Relaxed structures from a DFT study of these cases:
- tricarbonyl(trimethylenemethane)ruthenium adsorbed on a full inhibitor layer of pyridine (bound by pyridine → C5H4N* + H*; 2.0 per nm²) on amorphous MoO3 with 4.1 OH per nm² (a model of molybdenum's native oxide)
- the reaction O-H* + Ru(tmm)(CO)3 → O-Ru(CO)3(tmm·H)* (Ru(tmm)(CO)3 = tricarbonyl(trimethylenemethane)ruthenium) at a full inhibitor layer of pyridine (bound by pyridine → C5H4N* + H*; 2.0 per nm²) on amorphous MoO3 with 4.1 OH per nm² (a model of molybdenum's native oxide)
- the reaction Ru(tmm)(CO)3 → Ru(tmm)(CO)2* + CO (Ru(tmm)(CO)3 = tricarbonyl(trimethylenemethane)ruthenium) at a full inhibitor layer of pyridine (bound by pyridine → C5H4N* + H*; 2.0 per nm²) on amorphous MoO3 with 4.1 OH per nm² (a model of molybdenum's native oxide)
- the reaction [C5H5N]* + Ru(tmm)(CO)3 → [C5H5N]Ru(tmm)(CO)2* + CO (Ru(tmm)(CO)3 = tricarbonyl(trimethylenemethane)ruthenium) at a full inhibitor layer of pyridine (bound by pyridine → C5H4N* + H*; 2.0 per nm²) on amorphous MoO3 with 4.1 OH per nm² (a model of molybdenum's native oxide)
- tricarbonyl(trimethylenemethane)ruthenium adsorbed on a full inhibitor layer of pyridine (bound by pyridine → C5H4N* + H*; 2.0 per nm²), less one molecule per cell, on amorphous MoO3 with 4.1 OH per nm² (a model of molybdenum's native oxide)
- the reaction O-H* + Ru(tmm)(CO)3 → O-Ru(CO)3(tmm·H)* (Ru(tmm)(CO)3 = tricarbonyl(trimethylenemethane)ruthenium) at a full inhibitor layer of pyridine (bound by pyridine → C5H4N* + H*; 2.0 per nm²), less one molecule per cell, on amorphous MoO3 with 4.1 OH per nm² (a model of molybdenum's native oxide)
- the reaction Ru(tmm)(CO)3 → Ru(tmm)(CO)2* + CO (Ru(tmm)(CO)3 = tricarbonyl(trimethylenemethane)ruthenium) at a full inhibitor layer of pyridine (bound by pyridine → C5H4N* + H*; 2.0 per nm²), less one molecule per cell, on amorphous MoO3 with 4.1 OH per nm² (a model of molybdenum's native oxide)
- the reaction [C5H5N]* + Ru(tmm)(CO)3 → [C5H5N]Ru(tmm)(CO)2* + CO (Ru(tmm)(CO)3 = tricarbonyl(trimethylenemethane)ruthenium) at a full inhibitor layer of pyridine (bound by pyridine → C5H4N* + H*; 2.0 per nm²), less one molecule per cell, on amorphous MoO3 with 4.1 OH per nm² (a model of molybdenum's native oxide)

They can include metastable forms and reference structures, such as a clean host or a free molecule. Learned potentials proposed many of the starting structures, and made any amorphous part.

A slab (C22H27Mo24N3O78Ru), relaxed in r2SCAN+rVV10 with the first 43 atoms held:
155
Lattice="13 0 0 -6.5 11.2583 0 0 0 30" pbc="T T F"
O -2.151 4.494 6
O -0.95 9.185 7.229
O 8.567 1.091 7.396
Mo -2.117 4.834 7.626
O -1.539 6.527 7.747
O 6.435 5.624 7.984
O 9.152 5.327 8.115
O -0.499 4.087 8.322
O 10.257 3.019 8.43
O 5.813 8.746 8.506
O 2.169 2.164 8.592
O 3.189 4.625 8.637
Mo -1.074 8.255 8.609
O 0.763 7.199 8.722
Mo 8.963 1.84 8.828
O 2.924 8.847 8.979
O 7.749 3.328 9.081
Mo 7.602 5.463 9.164
O -2.623 8.65 9.317
O 4.824 2.537 9.488
Mo 2.947 3.269 9.6
O 0.022 9.267 9.84
O 9.829 0.616 9.915
O -0.38 1.605 9.937
O 7.693 7.056 9.885
Mo 1.635 8.255 9.87
Mo -0.291 3.282 9.985
O -5.095 9.765 10.029
O 7.378 1.193 10.089
Mo 6.277 8.704 10.109
O -2.503 11.09 10.23
Mo 6.331 2.698 10.397
O 1.331 3.843 10.587
O 6.424 4.612 10.554
O -1.199 6.78 10.633
O 5.244 7.024 10.683
O 5.21 9.742 10.908
Mo -3.538 9.984 10.949
O 9.081 5.018 10.977
O -1.529 3.874 11.064
O 2.178 7.141 11.236
O 3.85 4.557 11.278
O 2.118 9.838 11.312
O 2.891 2.084 11.576
Mo 9.053 0.235 11.658
O 9.063 2.463 11.689
Mo 4.905 5.765 11.905
O -2.742 8.554 11.934
O 5.946 2.351 12.073
Mo 9.726 4.031 12.232
Mo -1.468 7.268 12.271
O -4.136 10.904 12.336
O 7.184 8.272 12.406
O 10.367 0.159 12.692
O 0.205 7.851 12.651
O 7.646 0.482 12.895
O -1.988 5.657 12.9
O 6.124 5.121 13.077
O 3.907 6.683 13.103
Mo 1.988 7.214 13.2
Mo 2.627 1.686 13.28
O 11.15 2.845 13.353
O 4.585 0.554 13.515
O 0.82 2.465 13.528
Mo 6.186 1.274 13.706
O 8.806 4.391 13.7
O 1.428 5.817 13.984
O 3.478 2.887 14.11
Mo 7.122 8.346 14.129
H -1.486 5.165 14.323
O -1.771 7.938 14.252
O 2.256 8.464 14.334
Mo -0.671 2.531 14.604
O 6.598 2.789 14.607
O 5.682 9.259 14.682
O -4.407 9.037 14.835
H -2.043 10.554 14.825
O 2.187 0.558 14.857
Mo 6.769 4.675 14.918
O 7.19 6.7 14.855
H 3.029 10.143 14.911
O 12.175 0.876 15.048
O -1.315 4.653 15.165
O 6.769 0.178 15.321
H 8.683 6.617 15.577
O -2.252 10.212 15.723
O 3.349 10.687 15.654
O 5.403 4.891 15.846
O -3.383 6.495 15.873
Mo -2.288 8.204 15.942
H 10.008 1.852 15.984
O 10.548 2.655 15.973
H 0.008 5.418 16.135
O 0.504 3.017 16.22
O 8.134 4.393 16.238
Mo 10.003 4.54 16.301
Mo -4.162 10.79 16.343
Mo 5.12 10.236 16.354
C 6.791 0.518 16.558
H 5.012 1.714 16.649
N 0.885 5.244 16.638
C 1.273 3.947 16.688
O -5.966 10.504 16.739
H 2.128 10.887 16.7
H 1.23 7.255 16.894
O -1.011 7.751 16.941
C 1.648 6.273 17.059
C 5.839 1.313 17.219
N 7.845 0.052 17.277
H 2.829 2.641 17.328
C 2.512 3.672 17.285
O 4.796 8.909 17.329
H -4.54 8.373 17.402
O -3.739 8.934 17.406
O 2.796 0.601 17.58
C 2.864 6.036 17.639
O 11.079 0.419 17.736
C 3.287 4.708 17.756
O -2.528 4.74 17.897
C 6.923 7.095 17.867
H 3.483 6.865 17.95
H 0.506 0.442 18.13
H 4.255 4.495 18.19
O 6.236 6.366 18.383
C 11.681 1.219 18.54
C 7.981 0.26 18.599
C 5.972 1.538 18.568
N 0.027 1.143 18.706
H 2.366 11.089 19.05
H 5.226 2.126 19.087
H 9.936 2.304 19.13
H 9.313 6.138 19.215
H -1.47 7.283 19.227
C 7.046 0.99 19.284
C 11.001 2.203 19.279
H 1.796 1.767 19.549
C 0.731 1.948 19.527
Ru -3.705 8.965 19.769
C 7.489 9.449 19.953
C -1.298 3.043 20.11
C 9.036 6.737 20.074
C -1.788 7.818 20.114
C -3.034 10.681 20.101
O 6.392 9.708 20.208
H 7.146 1.14 20.35
C 0.091 2.916 20.251
O 3.852 0.433 20.511
H -1.826 3.826 20.639
H 8.115 6.471 20.579
H -1.03 8.383 20.642
C -2.932 7.368 20.83
H 0.658 3.569 20.898
C -3.431 8.318 21.797
H -4.351 8.087 22.32
H -2.715 8.907 22.36

A slab (C21H27Mo24N3O77Ru), relaxed in r2SCAN+rVV10 with the first 43 atoms held:
153
Lattice="13 0 0 -6.5 11.2583 0 0 0 30" pbc="T T F"
O -2.151 4.494 6
O -0.95 9.185 7.229
O 8.567 1.091 7.396
Mo -2.117 4.834 7.626
O -1.539 6.527 7.747
O 6.435 5.624 7.984
O 9.152 5.327 8.115
O -0.499 4.087 8.322
O 10.257 3.019 8.43
O 5.813 8.746 8.506
O 2.169 2.164 8.592
O 3.189 4.625 8.637
Mo -1.074 8.255 8.609
O 0.763 7.199 8.722
Mo 8.963 1.84 8.828
O 2.924 8.847 8.979
O 7.749 3.328 9.081
Mo 7.602 5.463 9.164
O -2.623 8.65 9.317
O 4.824 2.537 9.488
Mo 2.947 3.269 9.6
O 0.022 9.267 9.84
O 9.829 0.616 9.915
O -0.38 1.605 9.937
O 7.693 7.056 9.885
Mo 1.635 8.255 9.87
Mo -0.291 3.282 9.985
O -5.095 9.765 10.029
O 7.378 1.193 10.089
Mo 6.277 8.704 10.109
O -2.503 11.09 10.23
Mo 6.331 2.698 10.397
O 1.331 3.843 10.587
O 6.424 4.612 10.554
O -1.199 6.78 10.633
O 5.244 7.024 10.683
O 5.21 9.742 10.908
Mo -3.538 9.984 10.949
O 9.081 5.018 10.977
O -1.529 3.874 11.064
O 2.178 7.141 11.236
O 3.85 4.557 11.278
O 2.118 9.838 11.312
O 2.895 2.081 11.566
Mo 9.05 0.236 11.658
O 9.059 2.464 11.682
Mo 4.907 5.764 11.905
O -2.74 8.556 11.94
O 5.951 2.361 12.076
Mo 9.725 4.028 12.23
Mo -1.467 7.268 12.271
O -4.134 10.905 12.336
O 7.183 8.24 12.376
O 0.207 7.851 12.643
O 10.365 0.162 12.689
O 7.646 0.492 12.895
O -1.991 5.66 12.901
O 6.125 5.136 13.089
O 3.902 6.68 13.101
Mo 1.983 7.201 13.198
Mo 2.637 1.694 13.274
O 11.145 2.838 13.339
O 4.587 0.57 13.514
O 0.819 2.457 13.51
Mo 6.188 1.285 13.713
O 8.806 4.387 13.7
O 1.417 5.798 13.965
O 3.476 2.914 14.086
Mo 7.123 8.339 14.098
H -1.474 5.15 14.317
O -1.742 7.936 14.262
O 2.242 8.441 14.346
Mo -0.672 2.508 14.584
O 6.58 2.8 14.622
O 5.673 9.244 14.634
O -4.414 9.067 14.775
H -2.041 10.536 14.822
O 2.209 0.59 14.871
Mo 6.771 4.687 14.933
O 7.216 6.713 14.874
H 3.009 10.087 14.901
O 12.16 0.853 15.01
O -1.304 4.63 15.155
O 6.775 0.178 15.315
H 8.707 6.594 15.534
O 3.337 10.638 15.637
O -2.259 10.198 15.718
O 5.414 4.919 15.868
O -3.364 6.475 15.854
Mo -2.278 8.189 15.947
H 10.005 1.833 15.968
O 10.549 2.632 15.96
H 0.021 5.375 16.117
O 0.501 2.975 16.207
O 8.144 4.385 16.237
Mo 10.014 4.519 16.291
Mo 5.11 10.187 16.327
Mo -4.173 10.775 16.324
C 6.781 0.457 16.567
N 0.895 5.199 16.624
H 4.977 1.608 16.701
C 1.275 3.899 16.676
O -5.982 10.492 16.692
H 2.128 10.839 16.682
H 1.25 7.209 16.877
C 1.663 6.225 17.044
O -1.012 7.768 16.972
H -4.619 8.325 17.241
C 5.804 1.191 17.26
H 2.823 2.585 17.322
C 2.512 3.618 17.276
O 4.823 8.84 17.279
O -3.824 8.87 17.336
N 1.336 11.231 17.272
O 2.784 0.527 17.613
C 2.877 5.982 17.625
O 11.057 0.364 17.708
C 3.292 4.651 17.745
O -2.516 4.713 17.884
H 3.504 6.807 17.931
H 0.486 0.43 18.097
H 4.259 4.431 18.18
C 11.648 1.172 18.513
C 7.948 0.099 18.606
C 5.904 1.322 18.624
N -0.005 1.121 18.673
H 8.632 6.062 18.714
H 2.337 10.922 19.043
H 9.885 2.223 19.113
H -2.003 6.838 19.099
H 5.13 1.848 19.169
C 6.982 0.757 19.322
C 10.953 2.139 19.258
H 1.753 1.755 19.527
C 0.687 1.925 19.504
C 8.358 6.582 19.625
Ru -4.047 8.751 19.662
C 7.206 9.42 19.797
H 7.361 6.395 20.004
C -2.348 7.302 20.014
C -1.359 2.985 20.095
O 6.129 9.751 20.056
C 0.031 2.877 20.236
C -3.193 10.342 20.178
H 7.059 0.835 20.396
O 3.797 0.027 20.632
H -1.899 3.756 20.63
C -3.615 6.938 20.552
H -1.588 7.681 20.686
H 0.587 3.531 20.892
C -4.073 7.826 21.598
H 7.936 7.673 22.008
H -3.341 8.221 22.294

A slab (C21H27Mo24N3O77Ru, net moment 2 μB), relaxed in r2SCAN+rVV10 with the first 43 atoms held:
153
Lattice="13 0 0 -6.5 11.2583 0 0 0 30" pbc="T T F"
O -2.151 4.494 6
O -0.95 9.185 7.229
O 8.567 1.091 7.396
Mo -2.117 4.834 7.626
O -1.539 6.527 7.747
O 6.435 5.624 7.984
O 9.152 5.327 8.115
O -0.499 4.087 8.322
O 10.257 3.019 8.43
O 5.813 8.746 8.506
O 2.169 2.164 8.592
O 3.189 4.625 8.637
Mo -1.074 8.255 8.609
O 0.763 7.199 8.722
Mo 8.963 1.84 8.828
O 2.924 8.847 8.979
O 7.749 3.328 9.081
Mo 7.602 5.463 9.164
O -2.623 8.65 9.317
O 4.824 2.537 9.488
Mo 2.947 3.269 9.6
O 0.022 9.267 9.84
O 9.829 0.616 9.915
O -0.38 1.605 9.937
O 7.693 7.056 9.885
Mo 1.635 8.255 9.87
Mo -0.291 3.282 9.985
O -5.095 9.765 10.029
O 7.378 1.193 10.089
Mo 6.277 8.704 10.109
O -2.503 11.09 10.23
Mo 6.331 2.698 10.397
O 1.331 3.843 10.587
O 6.424 4.612 10.554
O -1.199 6.78 10.633
O 5.244 7.024 10.683
O 5.21 9.742 10.908
Mo -3.538 9.984 10.949
O 9.081 5.018 10.977
O -1.529 3.874 11.064
O 2.178 7.141 11.236
O 3.85 4.557 11.278
O 2.118 9.838 11.312
O 2.914 2.094 11.582
Mo 9.039 0.238 11.658
O 9.08 2.466 11.692
Mo 4.921 5.758 11.901
O -2.763 8.535 11.921
O 5.909 2.328 12.072
Mo 9.743 4.032 12.219
Mo -1.467 7.265 12.273
O 7.138 8.252 12.341
O -4.129 10.906 12.341
O 0.216 7.833 12.633
O 10.356 0.165 12.689
O 7.643 0.503 12.913
O -1.963 5.654 12.918
O 6.148 5.181 13.103
O 3.895 6.664 13.096
Mo 1.976 7.151 13.188
Mo 2.786 1.702 13.268
O 11.181 2.772 13.376
O 4.449 0.692 13.614
O 0.839 2.231 13.601
Mo 6.22 1.354 13.728
O 8.83 4.389 13.689
O 1.398 5.723 13.899
O 3.41 3.091 13.995
Mo 7.111 8.365 14.06
O -1.732 8.011 14.212
H -1.363 5.053 14.328
O 2.208 8.353 14.389
Mo -0.671 2.367 14.623
O -4.537 9.313 14.628
O 6.609 2.848 14.665
O 5.586 9.129 14.656
O 7.404 6.761 14.842
Mo 6.869 4.742 14.938
H -2.087 10.617 14.884
H 2.914 9.797 15.024
O 12.061 0.72 15.077
O 2.303 0.732 15.154
O -1.202 4.532 15.162
O 6.729 0.192 15.37
H 8.903 6.605 15.435
O 3.274 10.39 15.725
O -3.182 6.461 15.789
O -2.288 10.204 15.757
O 5.546 5.04 15.907
H 9.945 1.877 15.999
O 10.572 2.61 16.031
Mo -2.113 8.187 15.953
H 0.148 5.207 16.06
O 8.251 4.424 16.237
O 0.479 2.799 16.3
Mo 10.117 4.533 16.328
Mo 5.063 10.068 16.327
Mo -4.204 10.734 16.371
C 6.722 0.454 16.613
N 1.013 5.013 16.58
H 4.963 1.677 16.729
C 1.314 3.699 16.708
H 1.466 7.015 16.738
O -5.966 10.418 16.726
H 2.008 10.735 16.791
O -0.775 7.806 16.902
C 1.83 6.02 16.953
O -3.71 8.791 17.127
C 5.76 1.224 17.303
C 2.541 3.384 17.316
H -4.43 8.164 17.261
N 1.242 11.182 17.349
H 2.799 2.34 17.423
O 4.943 8.75 17.351
C 3.032 5.742 17.542
C 3.38 4.398 17.719
O 10.994 0.223 17.771
O 2.744 0.25 17.829
H 3.7 6.548 17.811
O -2.45 4.778 17.927
H 4.345 4.154 18.148
H 0.402 0.103 18.27
C 11.598 1.012 18.564
C 7.835 0.043 18.687
C 5.843 1.347 18.667
N -0.075 0.781 18.885
H 9.94 2.301 18.931
H 2.187 10.816 19.142
H 5.082 1.909 19.198
C 10.983 2.127 19.155
H -4.636 9.307 19.224
C 6.889 0.742 19.385
H 1.728 1.457 19.638
C 0.677 1.69 19.585
H 7.193 7.977 19.743
C -1.274 3.018 19.891
C 7.687 8.914 19.973
C 0.097 2.813 20.1
O 3.68 9.153 20.135
H -1.752 3.907 20.279
C 4.675 9.701 20.321
H 6.96 0.822 20.46
H 0.698 3.521 20.65
Ru 6.314 10.473 20.837
H -3.838 10.962 20.848
C -5.082 9.266 21.332
C -4.539 10.56 21.572
H 6.302 7.99 22.046
C 12.044 0.42 22.069
C 6.83 8.921 22.216
H -4.434 10.905 22.593
O 11.594 1.104 22.877
H 6.876 9.248 23.248

A slab (C17H22Mo24N2O78Ru, net moment 2 μB), relaxed in r2SCAN+rVV10 with the first 43 atoms held:
144
Lattice="13 0 0 -6.5 11.2583 0 0 0 30" pbc="T T F"
O -2.151 4.494 6
O -0.95 9.185 7.229
O 8.567 1.091 7.396
Mo -2.117 4.834 7.626
O -1.539 6.527 7.747
O 6.435 5.624 7.984
O 9.152 5.327 8.115
O -0.499 4.087 8.322
O 10.257 3.019 8.43
O 5.813 8.746 8.506
O 2.169 2.164 8.592
O 3.189 4.625 8.637
Mo -1.074 8.255 8.609
O 0.763 7.199 8.722
Mo 8.963 1.84 8.828
O 2.924 8.847 8.979
O 7.749 3.328 9.081
Mo 7.602 5.463 9.164
O -2.623 8.65 9.317
O 4.824 2.537 9.488
Mo 2.947 3.269 9.6
O 0.022 9.267 9.84
O 9.829 0.616 9.915
O -0.38 1.605 9.937
O 7.693 7.056 9.885
Mo 1.635 8.255 9.87
Mo -0.291 3.282 9.985
O -5.095 9.765 10.029
O 7.378 1.193 10.089
Mo 6.277 8.704 10.109
O -2.503 11.09 10.23
Mo 6.331 2.698 10.397
O 1.331 3.843 10.587
O 6.424 4.612 10.554
O -1.199 6.78 10.633
O 5.244 7.024 10.683
O 5.21 9.742 10.908
Mo -3.538 9.984 10.949
O 9.081 5.018 10.977
O -1.529 3.874 11.064
O 2.178 7.141 11.236
O 3.85 4.557 11.278
O 2.118 9.838 11.312
O 2.931 2.091 11.577
Mo 9.002 0.249 11.651
O 9.041 2.473 11.682
Mo 4.947 5.737 11.89
O -2.697 8.595 11.987
O 5.887 2.313 12.073
Mo 9.724 4.015 12.223
Mo -1.453 7.279 12.243
O -4.136 10.911 12.324
O 7.172 8.295 12.378
O 10.328 0.225 12.669
O 0.206 7.812 12.699
O 7.588 0.486 12.883
O -2.028 5.768 12.975
O 6.132 5.126 13.111
O 3.901 6.622 13.104
Mo 1.986 7.045 13.177
Mo 2.695 1.726 13.257
O 11.162 2.912 13.397
O 0.827 2.293 13.476
O 4.392 0.699 13.707
Mo 6.18 1.337 13.734
O 8.786 4.391 13.659
O 1.387 5.562 13.739
O 3.347 3.103 14.021
Mo 7.179 8.335 14.115
O -1.701 8.107 14.372
H -1.281 5.22 14.462
O 2.192 8.132 14.488
Mo -0.662 2.467 14.618
O 6.64 2.812 14.654
O 7.417 6.672 14.801
O -4.383 9.124 14.78
O 5.744 9.124 14.756
Mo 6.908 4.707 14.932
H 3.093 9.503 14.886
H -2.234 10.847 14.924
O 2.099 0.648 14.978
O 12.084 0.816 14.968
O 6.66 0.137 15.336
H 2.563 4.124 15.329
O -1.182 4.655 15.258
O 3.379 10.295 15.399
H 8.798 6.708 15.659
O -2.405 10.391 15.808
O 5.569 4.955 15.908
Mo -2.322 8.405 15.943
O 10.757 2.719 16.12
O 0.628 2.866 16.144
H 3.504 6.11 16.082
O -3.291 6.682 16.069
O 8.323 4.44 16.218
N 2.167 4.54 16.181
Mo 10.173 4.604 16.419
Mo -4.355 10.919 16.436
Mo 4.946 10.291 16.454
H 2.066 10.558 16.485
C 6.755 0.225 16.604
C 2.672 5.703 16.638
H 10.586 1.931 16.677
C 1.1 3.912 16.738
O 6.921 10.48 16.752
O -1.041 8.106 16.985
H 4.969 1.328 17.068
N 1.35 10.893 17.161
O -3.742 9.136 17.342
O 10.954 0.355 17.434
O 4.689 8.929 17.429
C 5.832 0.825 17.481
H -4.476 8.553 17.584
O 2.562 0.739 17.662
O 7.11 7.277 17.671
C 2.134 6.291 17.751
C 0.595 4.438 17.932
H 5.037 4.09 17.988
O -2.452 4.798 18.031
H 2.531 7.235 18.093
H -0.224 3.922 18.41
C 1.094 5.63 18.413
C 1.556 10.793 18.488
C 6.602 6.749 18.556
H 7.392 3.84 18.673
C 6.014 0.705 18.838
H 2.475 10.306 18.786
C 4.773 4.189 19.033
H 3.715 4.181 19.268
H 0.661 6.066 19.306
C 7.136 0.045 19.363
H 5.273 1.126 19.506
C 7.079 3.953 19.705
C 5.7 3.763 20.033
Ru 5.91 5.832 20.066
C 4.42 6.99 20.386
H 0.79 11.207 20.427
H 7.831 3.758 20.46
O 3.512 7.666 20.561
C 7.11 6.635 21.321
C 5.337 4.1 21.376
H 4.29 4.085 21.651
O 7.831 7.073 22.092
H 6.044 3.907 22.173

A slab (C17H22Mo24N2O78Ru, net moment 2 μB), relaxed in r2SCAN+rVV10 with the first 43 atoms held:
144
Lattice="13 0 0 -6.5 11.2583 0 0 0 30" pbc="T T F"
O -2.151 4.494 6
O -0.95 9.185 7.229
O 8.567 1.091 7.396
Mo -2.117 4.834 7.626
O -1.539 6.527 7.747
O 6.435 5.624 7.984
O 9.152 5.327 8.115
O -0.499 4.087 8.322
O 10.257 3.019 8.43
O 5.813 8.746 8.506
O 2.169 2.164 8.592
O 3.189 4.625 8.637
Mo -1.074 8.255 8.609
O 0.763 7.199 8.722
Mo 8.963 1.84 8.828
O 2.924 8.847 8.979
O 7.749 3.328 9.081
Mo 7.602 5.463 9.164
O -2.623 8.65 9.317
O 4.824 2.537 9.488
Mo 2.947 3.269 9.6
O 0.022 9.267 9.84
O 9.829 0.616 9.915
O -0.38 1.605 9.937
O 7.693 7.056 9.885
Mo 1.635 8.255 9.87
Mo -0.291 3.282 9.985
O -5.095 9.765 10.029
O 7.378 1.193 10.089
Mo 6.277 8.704 10.109
O -2.503 11.09 10.23
Mo 6.331 2.698 10.397
O 1.331 3.843 10.587
O 6.424 4.612 10.554
O -1.199 6.78 10.633
O 5.244 7.024 10.683
O 5.21 9.742 10.908
Mo -3.538 9.984 10.949
O 9.081 5.018 10.977
O -1.529 3.874 11.064
O 2.178 7.141 11.236
O 3.85 4.557 11.278
O 2.118 9.838 11.312
Mo 8.994 0.249 11.648
O 2.906 2.094 11.597
O 9.004 2.475 11.686
Mo 4.952 5.738 11.888
O -2.699 8.585 11.986
O 5.885 2.307 12.065
Mo 9.72 4.007 12.221
Mo -1.451 7.274 12.245
O -4.135 10.898 12.326
O 7.134 8.272 12.405
O 10.318 0.222 12.667
O 0.213 7.8 12.701
O 7.581 0.461 12.899
O -2.009 5.756 12.976
O 6.141 5.165 13.124
O 3.907 6.648 13.092
Mo 2.011 7.081 13.178
Mo 2.742 1.736 13.291
O 11.138 2.854 13.341
O 0.834 2.33 13.567
O 4.411 0.694 13.671
Mo 6.188 1.346 13.724
O 8.814 4.409 13.67
O 1.432 5.596 13.794
O 3.407 3.112 14.01
Mo 7.155 8.339 14.14
H -1.244 5.12 14.421
O -1.698 8.097 14.371
O 2.213 8.212 14.445
Mo -0.714 2.378 14.582
O 6.665 2.835 14.612
O 5.702 9.102 14.783
O -4.421 9.182 14.753
O 12.035 0.712 14.888
O 7.439 6.69 14.869
O 2.171 0.686 15.029
Mo 6.907 4.719 14.951
H 2.966 9.575 15.033
H -2.173 10.771 14.964
O -1.144 4.545 15.21
H 1.526 4.632 15.269
O 6.634 0.229 15.411
O 3.315 10.343 15.546
H 8.852 6.67 15.624
O -2.361 10.338 15.841
O 5.58 4.941 15.939
O 10.646 2.619 16.016
Mo -2.273 8.343 15.969
O -3.241 6.622 16.051
O 8.336 4.415 16.224
H 2.978 6.126 16.208
O 0.39 2.628 16.287
N 1.724 4.487 16.268
Mo 10.195 4.526 16.372
Mo -4.323 10.879 16.436
Mo 4.954 10.312 16.471
C 6.78 0.716 16.584
H 10.613 1.889 16.672
O 6.948 10.472 16.719
H 2.11 11.1 16.682
H 4.945 1.819 16.754
C 1.122 3.463 16.926
C 2.559 5.368 16.855
O -0.973 8.007 16.967
N 7.935 0.4 17.234
C 5.866 1.553 17.255
O -3.718 9.058 17.31
O 11.069 0.4 17.473
O 4.77 8.958 17.473
O 2.605 0.625 17.719
H 7.864 6.28 17.696
H 6.475 7.502 17.679
H -4.373 8.494 17.759
O -2.353 4.679 17.968
C 2.835 5.265 18.191
C 7.099 6.817 18.242
C 1.372 3.345 18.304
C 8.234 0.834 18.477
C 6.162 2.012 18.514
H 3.514 5.968 18.651
H 0.897 2.531 18.831
H 9.191 0.516 18.864
C 2.22 4.238 18.918
H 5.46 2.666 19.02
C 7.361 1.647 19.146
C 6.515 6.146 19.364
H 8.218 4.822 19.59
H 4.988 7.663 19.612
O -2.217 7.499 19.893
O -5.819 10.539 19.916
H 2.413 4.141 19.98
C -3.351 7.542 20.028
C 7.428 9.43 20.037
H 7.608 1.999 20.137
C 7.421 5.336 20.115
C 5.597 6.931 20.129
Ru 7.744 7.553 20.275
H 7.079 4.886 21.04
H 5.203 6.525 21.053
C 7.818 7.622 22.181
O 7.826 7.629 23.325

A slab (C17H22Mo24N2O78Ru, net moment 2 μB), relaxed in r2SCAN+rVV10 with the first 43 atoms held:
144
Lattice="13 0 0 -6.5 11.2583 0 0 0 30" pbc="T T F"
O -2.151 4.494 6
O -0.95 9.185 7.229
O 8.567 1.091 7.396
Mo -2.117 4.834 7.626
O -1.539 6.527 7.747
O 6.435 5.624 7.984
O 9.152 5.327 8.115
O -0.499 4.087 8.322
O 10.257 3.019 8.43
O 5.813 8.746 8.506
O 2.169 2.164 8.592
O 3.189 4.625 8.637
Mo -1.074 8.255 8.609
O 0.763 7.199 8.722
Mo 8.963 1.84 8.828
O 2.924 8.847 8.979
O 7.749 3.328 9.081
Mo 7.602 5.463 9.164
O -2.623 8.65 9.317
O 4.824 2.537 9.488
Mo 2.947 3.269 9.6
O 0.022 9.267 9.84
O 9.829 0.616 9.915
O -0.38 1.605 9.937
O 7.693 7.056 9.885
Mo 1.635 8.255 9.87
Mo -0.291 3.282 9.985
O -5.095 9.765 10.029
O 7.378 1.193 10.089
Mo 6.277 8.704 10.109
O -2.503 11.09 10.23
Mo 6.331 2.698 10.397
O 1.331 3.843 10.587
O 6.424 4.612 10.554
O -1.199 6.78 10.633
O 5.244 7.024 10.683
O 5.21 9.742 10.908
Mo -3.538 9.984 10.949
O 9.081 5.018 10.977
O -1.529 3.874 11.064
O 2.178 7.141 11.236
O 3.85 4.557 11.278
O 2.118 9.838 11.312
O 2.921 2.083 11.575
Mo 8.996 0.248 11.65
O 9.014 2.475 11.695
Mo 4.943 5.743 11.893
O -2.712 8.586 11.984
O 5.882 2.301 12.063
Mo 9.727 4.011 12.221
Mo -1.45 7.283 12.243
O -4.141 10.905 12.328
O 7.098 8.291 12.436
O 10.314 0.218 12.677
O 0.208 7.832 12.691
O 7.578 0.459 12.894
O -2.002 5.767 12.974
O 6.142 5.16 13.115
O 3.898 6.633 13.102
Mo 1.986 7.071 13.181
Mo 2.718 1.696 13.256
O 11.158 2.858 13.353
O 0.828 2.247 13.508
O 4.406 0.68 13.663
Mo 6.181 1.334 13.721
O 8.827 4.416 13.672
O 1.388 5.593 13.754
O 3.361 3.084 14.011
Mo 7.142 8.346 14.17
H -1.208 5.144 14.434
O -1.695 8.113 14.374
O 2.199 8.165 14.486
Mo -0.694 2.377 14.59
O 6.658 2.829 14.602
O -4.413 9.159 14.765
O 12.026 0.719 14.93
Mo 6.887 4.709 14.942
O 7.406 6.69 14.879
O 5.707 9.114 14.865
O 2.181 0.666 15.025
H -2.165 10.779 14.979
H 2.99 9.46 15.112
O -1.154 4.561 15.219
H 2.4 3.948 15.301
O 6.641 0.221 15.403
H 8.815 6.684 15.616
O 3.325 10.214 15.66
O 5.554 4.927 15.927
O -2.352 10.347 15.856
O 10.66 2.652 16.016
H 3.362 5.927 15.994
O -3.27 6.639 16.027
Mo -2.29 8.35 15.966
O 0.491 2.688 16.213
N 2.031 4.361 16.165
O 8.311 4.421 16.202
Mo 10.166 4.549 16.347
Mo 4.99 10.339 16.522
Mo -4.297 10.91 16.466
C 6.782 0.679 16.591
H 10.563 1.909 16.648
C 2.555 5.526 16.59
H 5 1.866 16.744
H 2.065 10.966 16.719
C 0.998 3.735 16.779
O -6.031 10.521 16.762
O -1.007 7.991 16.982
N 7.903 0.291 17.26
C 5.897 1.546 17.258
O -3.733 9.073 17.323
O 11.061 0.461 17.444
H -4.437 8.467 17.616
O 2.629 0.694 17.716
C 2.064 6.122 17.719
O 4.871 9.079 17.699
C 0.551 4.264 17.995
O -2.426 4.724 17.952
H 2.466 7.073 18.033
C 7.626 6.729 18.296
C 1.065 5.463 18.441
C 8.195 0.688 18.517
C 6.186 1.97 18.533
H -0.239 3.744 18.516
O 7.445 5.741 18.8
H 9.123 0.308 18.924
H 5.507 2.647 19.036
C 7.351 1.534 19.182
H 0.676 5.908 19.349
H 7.362 9.566 19.587
H 12.141 0.085 19.698
C 4.643 6.773 19.761
Ru 4.646 8.657 19.779
O 4.624 5.629 19.895
C 2.776 8.81 19.893
O 1.642 8.903 20.081
H 7.592 1.856 20.185
C 6.811 9.017 20.343
C 5.134 10.762 20.459
H 7.314 8.167 20.788
H 10.83 0 20.99
C 5.834 9.71 21.113
C 4.995 8.846 21.906
H 5.442 7.971 22.363
H 4.175 9.289 22.459
